Computed values

| Crystal | Space group | Case | Method | Remark | Highest zone-center phonon frequency [cm⁻¹] |
|---|---|---|---|---|---|
| B3PAs2 | #44 | +2.4% biaxial strain parallel to (100), zero out-of-plane strain | PET-MAD-S 1.6 (machine-learned potential) | without LO-TO splitting | 707 |